Simulation summary

Compound, Space group, Functional, ΔH_f [eV/atom]
TiTaWPt, F-43m, DFT (PBEsol), -0.39
Sc2GeSb, R-3m, OFR2, -0.83
Ti2Pt2NiCuAl2, P-4m2, DFT (PBEsol), -0.76
CaMgPd2Al2, P-3m1, DFT (PBEsol), -0.65